perovskite SrHfO3 with 2 Sn for Hf in 8 formula units, one quasi-random cell, stress-free, space group P21/m by r²SCAN+rVV10 (remark: not checked against measurements) => max. O displacement from ideal site 0.44 Å